Task: estimate the DFT (PBEsol) result for a neutral boron vacancy (V_B) (site 2 of 3) in GaAl2B3N6 [Cm] (36-site supercell, all Δμ = 0 relative to the elemental phases).
Answer: formation energy 6.4 eV

Task: estimate the DFT (PBE) result for a neutral sulfur vacancy (V_S) in MgGeSSe [R3m] (28-site supercell, all Δμ = 0 relative to the elemental phases).
Answer: formation energy 2.5 eV

Q: What does PET-OMat-S (machine-learned potential) give for neutral antisite silicon on the germanium sublattice (Si_Ge) (site 2 of 4) in Ge2SiN4 [Pm] (28-site supercell, all Δμ = 0 relative to the elemental phases)?
A: The formation energy is -2.6 eV.

Q: What does DFT (PBEsol) give for a neutral N vacancy (next to 4 B) in Al2B3N4P [Cm] (30-atom cell, from the pure elements)?
A: The formation energy is 4.7 eV.

Task: estimate the DFT (PBE) result for a neutral Bi-on-Te antisite (next to 3 Ge) in a sheet of GeBi2Te4 (under +1% of biaxial strain in its plane, 28-atom cell, from the pure elements) (remark: doubtful: it includes the strain energy of another functional's geometry).
Answer: formation energy 1.0 eV

Q: What does PBE+rVV10L give for neutral antisite silicon on the tin sublattice (Si_Sn) in ordered Sn0.5Si0.5C [P63mc] (32-site supercell, all Δμ = 0 relative to the elemental phases) (remark: doubtful: it includes the strain energy of another functional's geometry)?
A: The formation energy is -2.1 eV.

Q: What does SevenNet-l3i5 (machine-learned potential) give for a neutral copper interstitial (Cu_i) in ordered ZnS0.5Se0.5 [P-4m2] (32-site supercell, all Δμ = 0 relative to the elemental phases)?
A: The formation energy is 1.2 eV.

Q: What does AM05 give for a neutral lithium self-interstitial (Li_i) in trigonal lithium niobate (40-site supercell, all Δμ = 0 relative to the elemental phases) (remark: doubtful: it includes the strain energy of another functional's geometry)?
A: The formation energy is -0.7 eV.

Task: estimate the MACE-MPA-0 (machine-learned potential) result for a neutral tellurium vacancy (V_Te) (6-fold site) in a sheet of ordered Sb2S1.5Se0.5Te (20-site supercell, all Δμ = 0 relative to the elemental phases).
Answer: formation energy 1.1 eV

Task: estimate the DFT (PBE) result for neutral antisite arsenic on the indium sublattice (As_In) (next to 2 As and 2 P) in ordered InP0.25As0.75 [Amm2] (32-site supercell, all Δμ = 0 relative to the elemental phases).
Answer: formation energy 1.6 eV

Task: estimate the DFT (PBE) result for a neutral titanium vacancy (V_Ti) in titanium nitride (TiN) (32-atom supercell, Ti-rich conditions).
Answer: formation energy 3.4 eV

Q: What does PBE+D3(BJ) give for neutral antisite selenium on the gold sublattice (Se_Au) (4-fold site) in beta-gold monoselenide [C2/m] (36-atom supercell, Se-rich conditions)?
A: The formation energy is 0.5 eV.

Task: estimate the optB88-vdW result for a neutral Pt vacancy in HfPtSe2Te2 [P3m1] (24-atom cell, from the pure elements) (remark: doubtful: it includes the strain energy of another functional's geometry).
Answer: formation energy 3.0 eV

Q: What does PET-MAD-S 1.6 (machine-learned potential) give for a neutral titanium vacancy (V_Ti) (site 2 of 2) in Hf2Ti2NbN5 [Cm] (30-site supercell, all Δμ = 0 relative to the elemental phases)?
A: The formation energy is 2.3 eV.

Task: estimate the DFT (PBE) result for a neutral oxygen vacancy (V_O) (site 4 of 6) in ordered Ga1.5Al0.5O3 [Cm] (30-site supercell, all Δμ = 0 relative to the elemental phases).
Answer: formation energy 5.7 eV

Q: What does SevenNet-0 (machine-learned potential) give for neutral antisite tin on the silicon sublattice (Sn_Si) in Pt10PbSnSi2 [Pmmm] (28-site supercell, all Δμ = 0 relative to the elemental phases)?
A: The formation energy is 1.9 eV.

Q: What does DFT (PBE) give for a neutral germanium vacancy (V_Ge) (site 3 of 3) in Si2CGe [P3m1] (36-site supercell, all Δμ = 0 relative to the elemental phases) (remark: doubtful)?
A: The formation energy is -1.3 eV.

Q: What does PET-OMat-S (machine-learned potential) give for a neutral nickel vacancy (V_Ni) in NiSbTe4 [P2/m] (24-site supercell, all Δμ = 0 relative to the elemental phases)?
A: The formation energy is 0.8 eV.

Q: What does PBE+D3(BJ) give for a neutral Se vacancy (site 1 of 2) in Ti3Se4Te2 [P-3m1] (36-atom cell, from the pure elements)?
A: The formation energy is 3.1 eV.

Task: estimate the MACE-MPA-0 (machine-learned potential) result for a neutral oxygen vacancy (V_O) (4-fold site) in yttrium niobate (YNbO4) [P2/c] (24-site supercell, all Δμ = 0 relative to the elemental phases).
Answer: formation energy 5.5 eV

Task: estimate the SevenNet-l3i5 (machine-learned potential) result for a neutral Fe-on-Cu antisite in Mn6FeCu [Pm-3] (32-atom cell, from the pure elements).
Answer: formation energy -0.9 eV

Task: estimate the PBEsol+D3(BJ)-ATM result for neutral antisite rhodium on the molybdenum sublattice (Rh_Mo) in MoRh [R-3m] (-1% equibiaxial strain in (0001) ∥ cubic {111}, supercell size: 32 atoms, μ at the Mo-rich limit).
Answer: formation energy -0.4 eV

Task: estimate the DFT-LDA result for a neutral tellurium vacancy (V_Te) (site 5 of 5) in ordered W0.5Mo0.5Te1.25S0.25Se0.5 [Cm] (24-site supercell, all Δμ = 0 relative to the elemental phases) (remark: doubtful: it includes the strain energy of another functional's geometry).
Answer: formation energy 2.6 eV

Task: estimate the DFT (PBE) result for neutral antisite aluminum on the indium sublattice (Al_In) (site 1 of 2) in ordered In0.5Al0.5As [Ima2] (32-site supercell, all Δμ = 0 relative to the elemental phases).
Answer: formation energy -0.5 eV

Q: What does SevenNet-l3i5 (machine-learned potential) give for a neutral magnesium vacancy (V_Mg) in magnesium oxide (MgO) [R-3m] (-2.4% biaxial (111) strain, 32-atom supercell, Mg-rich conditions)?
A: The formation energy is 8.0 eV.

Task: estimate the PET-OMat-S (machine-learned potential) result for a neutral selenium vacancy (V_Se) (next to 3 Hf, 3 Se and 1 Zr) in ordered Hf0.5Zr0.5Se2 [R-3m] (24-site supercell, all Δμ = 0 relative to the elemental phases).
Answer: formation energy 0.0 eV

Task: estimate the MACE-MPA-0 (machine-learned potential) result for a neutral nitrogen vacancy (V_N) (site 2 of 3) in Hf3ZrCN3 [Pmm2] (32-site supercell, all Δμ = 0 relative to the elemental phases).
Answer: formation energy 3.7 eV

Q: What does DFT (PBEsol) give for neutral antisite phosphorus on the indium sublattice (P_In) in InAl2P3 [P3m1] (in-plane biaxial strain of -2.4%, (0001) orientation (pseudocubic {111}), 24-atom simulation cell, elemental phases as reference)?
A: The formation energy is 1.4 eV.

Task: estimate the MACE-MPA-0 (machine-learned potential) result for neutral antisite tungsten on the tantalum sublattice (W_Ta) in Ta2W2CN3 [Cmm2] (32-site supercell, all Δμ = 0 relative to the elemental phases).
Answer: formation energy 1.2 eV

Q: What does DFT (PBE) give for a neutral nitrogen self-interstitial (N_i) in InGaNAs [R3m] (biaxially strained by -1% in the (0001) plane (ordered-cell indices), supercell of 28 atoms, chemical potentials of the pure elements)?
A: The formation energy is 2.4 eV.

Q: What does DFT (PBEsol) give for a neutral carbon vacancy (V_C) in Nb2SC MAX phase (32-site supercell, all Δμ = 0 relative to the elemental phases)?
A: The formation energy is 1.2 eV.

Task: estimate the MACE-MPA-0 (machine-learned potential) result for neutral antisite indium on the scandium sublattice (In_Sc) in ordered Sc0.5In0.5N [R-3m] (28-site supercell, all Δμ = 0 relative to the elemental phases).
Answer: formation energy 4.5 eV